VTa2TiN4 in P3m1 / MACE-MPA-0 (machine-learned potential) / shear modulus (Hill average): 147.8 GPa / Young's modulus (Hill average): 386.1 GPa / elastic constant C11: 570.1 GPa / elastic constant C12: 208.8 GPa / elastic constant C13: 207.8 GPa / elastic constant C33: 607.9 GPa
Sb4N6O in Pnnm, #58 / DFT (PBEsol) / transverse speed of sound in a polycrystal: 2.206 km/s / elastic Debye temperature: 265.9 K